Computed values

Within r2SCAN+rVV10 with HSE06 band edges, interstitial H in Na14Mg2Te9 (P-3) (in the growth that favours it most) is found to have a defect formation energy at mid-gap of 1.99 eV. C incorporated on the O sublattice in rhodium(III) oxide(II) (site 4c at 0 0.55 0.25, in the growth that favours it most) was studied in r2SCAN with HSE06 band edges (remark: further charges may be stable), where its defect formation energy at mid-gap equals 3.17 eV. Interstitial Al in dicalcium aluminate (Fmmm, no. 69) (in the growth that favours it most) was studied in r2SCAN with HSE06 band edges (remark: further charges may be stable), where its defect formation energy at mid-gap equals -0.38 eV. Within r2SCAN with HSE06 band edges, a Sr-site vacancy in Nb6Sr14O29 (P1, no. 1) (site 1a at 0.62 0.88 0.24, in the growth that favours it most) (remark: The perfect crystal gains by a distortion that a defect or a carrier set off in another calculation, so it is probably unstable at 0 K, and these numbers are for the undistorted form) is found to have a defect formation energy at mid-gap of -1.23 eV. Within r2SCAN with HSE06 band edges, Ga on Mg's site in MgGa4O7 (C2/c) (in the growth that favours it most) is found to have a defect formation energy at mid-gap of -1.18 eV. A S-site vacancy in TaKS5 (P2_1/c, no. 14) (site 4e at 0.2 0.22 0.81, in the growth that favours it most) was studied in r2SCAN with HSE06 band edges (remark: further charges may be stable), where its defect formation energy at mid-gap equals 0.35 eV. Within r2SCAN with HSE06 band edges, Ca vacancy in Ca2Zr3O8 (C2/m) (in the growth that favours it most) (remark: further charges may be stable) is found to have a defect formation energy at mid-gap of 2.22 eV. O vacancy in C14H8Cu2N6O (C2/c) (in equilibrium with the phases into which the crystal would decompose) was studied in r2SCAN+rVV10 with HSE06 band edges (remark: further charges may be stable), where its defect formation energy at mid-gap equals 2.54 eV. Within r2SCAN+rVV10 with HSE06 band edges, La incorporated on the Ba sublattice in Tb2BaS4 (Pnma, no. 62) (in the growth that favours it most) is found to have a defect formation energy at mid-gap of -0.93 eV. Interstitial Al in defect chalcopyrite Al2HgSe4 (in the growth that favours it most) was studied in r2SCAN with HSE06 band edges (remark: further charges may be stable), where its defect formation energy at mid-gap equals 0.69 eV. Within r2SCAN with HSE06 band edges, Mn on Mo's site in BaMo3O10 (P21/c) (site 4e at 0.35 0.63 0.41, in the growth that favours it most) (remark: further charges may be stable) is found to have a defect formation energy at mid-gap of 2.75 eV. Interstitial O in α-GeTe (R3m) (in the growth that favours it most) was studied in r2SCAN+rVV10 with HSE06 band edges (remark: further charges may be stable), where its defect formation energy at mid-gap equals 1.39 eV. Cd vacancy in CdZn3Se4 (P-43m) (in the growth that favours it most) was studied in r2SCAN with HSE06 band edges (remark: further charges may be stable), where its defect formation energy at mid-gap equals 1.32 eV. Within r2SCAN with HSE06 band edges, a Ga-site vacancy in Ga2CuAgO4 (P-6m2, no. 187) (in the growth that favours it most) (remark: further charges may be stable) is found to have a defect formation energy at mid-gap of 3.74 eV. Within r2SCAN+rVV10 with HSE06 band edges, interstitial H in MgCdSe2 (P3m1) (in the growth that favours it most) is found to have a defect formation energy at mid-gap of 1.59 eV. Al incorporated on the Zn sublattice in GaZn2PN4 (I-4, no. 82) (site 2a at 0 0 0, in equilibrium with the phases into which the crystal would decompose) was studied in r2SCAN with HSE06 band edges, where its defect formation energy at mid-gap equals -0.02 eV. Within r2SCAN+rVV10 with HSE06 band edges, In vacancy in InGa2Te3 (C2/m) (in the growth that favours it most) (remark: further charges may be stable) is found to have a defect formation energy at mid-gap of 1.04 eV. Within r2SCAN with HSE06 band edges, antisite S on the As sublattice in Cu6As4S9 (P1, no. 1) (site 1a at 0.87 0.29 0.37, in the growth that favours it most) (remark: further charges may be stable) is found to have a defect formation energy at mid-gap of 1.17 eV. F incorporated on the O sublattice in Bi2Ba2O7 (Imma, no. 74) (site 8h at 0 0.09 0.29, in equilibrium with the phases into which the crystal would decompose) was studied in r2SCAN with HSE06 band edges (remark: further charges may be stable), where its defect formation energy at mid-gap equals -0.47 eV. Within r2SCAN with HSE06 band edges, Er incorporated on the Cu sublattice in TiCu2Rb2S4 (P4_2/mcm, no. 132) (in the growth that favours it most) (remark: further charges may be stable) is found to have a defect formation energy at mid-gap of 2.79 eV. Ba vacancy in BaSi7P10 (P1) (in the growth that favours it most) was studied in r2SCAN with HSE06 band edges, where its defect formation energy at mid-gap equals 2.11 eV. Within r2SCAN+rVV10 with HSE06 band edges, F incorporated on the Te sublattice in CdHoCsTe3 (Cmcm, no. 63) (site 8f at 0 0.38 0.54, in the growth that favours it most) (remark: further charges may be stable) is found to have a defect formation energy at mid-gap of 1.85 eV. Within r2SCAN with HSE06 band edges, Be incorporated on the Al sublattice in calcium titanate-type magnesium aluminate (in the growth that favours it most) (remark: further charges may be stable) is found to have a defect formation energy at mid-gap of 1.11 eV. Within r2SCAN+rVV10 with HSE06 band edges, antisite S on the Se sublattice in ordered WSe0.5S1.5 (Pm, no. 6) (in the growth that favours it most) is found to have a defect formation energy at mid-gap of -0.04 eV.